First-principles data

[BLYP] hexagonal RbKNaSb [P63mc]: elastic constant C13 = 6.34 GPa, elastic constant C33 = 14.06 GPa, elastic constant C44 = 6.95 GPa, VRH Poisson's ratio = 0.241, longitudinal acoustic velocity (polycrystalline average) = 2.804 km s⁻¹, aggregate shear-wave velocity V_S = 1.638 km s⁻¹
[rMS-RPBEl] tetragonal ordered Mg0.5Zn0.5Te [P-4m2], superlattice, 1/1 stacking: atomic volume = 32 Å3/atom
[HSE] tetragonal ordered PdNi2Zn0.5Cd2.5 [I4/mmm], at 3 GPa: DOS within ~0.4 eV of E_F = 0.274 states/eV per atom
[MACE-MPA-0 (machine-learned potential)] rhombohedral MgGa2HfO6 [R3], -1.2% strain applied along the [11-20] axis: atomic volume = 11 Å3/atom
[PET-OMAD-S (machine-learned potential)] tetragonal MgNbGa2 [P4/mmm]: Hill-averaged shear modulus G_H = 58.09 GPa, Hill Young's modulus E_H = 145.6 GPa, elastic constant C11 = 135.0 GPa, elastic constant C12 = 72.41 GPa, elastic constant C13 = 71.25 GPa, elastic constant C33 = 198.8 GPa
[optB88-vdW] orthorhombic SnCl3Br [Pmn21]: computed lowest direct band-gap energy E_dir = 2.475 eV
[r²SCAN] Cu3Au-type TiIr3: a = 3.851 angstrom, D_calc = 18.16 g/cc, nearest-neighbor distance averaged over all atoms = 2.723 angstrom, Ti–neighbour distance averaged over the 12 closest atoms = 2.723 angstrom [measured: a = 3.847 Å (L1_2)]
[GGA-PBEsol] tetragonal Ca2PtInN [P4/mmm]: formation energy from the elements = -0.6 eV/atom
[GGA-PBEsol] Mg2SnSiP4 [I-4] (remark: doubtful): electron effective mass = 0.60 m₀
[GGA-PBEsol] KAlSbH [R3m]: bulk elastic modulus = 28 GPa
[r²SCAN] Cs5HBr3F [Cm]: average high-frequency dielectric constant = 2.514, orientationally averaged refractive index in the long-wavelength limit = 1.586
[GGA-PBEsol] monoclinic In2B2O4SeS [Cm]: ε(0) = 12